Simulation summary

NaFe2IO6 (space group R3) by PBEsol+DMFT => largest long-lived d-shell local moment in the paramagnetic state 4.695 μ_B, largest instantaneous d-shell magnetic moment 4.723 μ_B
Y3RhAl3Ge2 (space group P-62m) by DFT-LDA => electronic density of states near the Fermi level (within about 0.2 eV) 0.288 states/eV per atom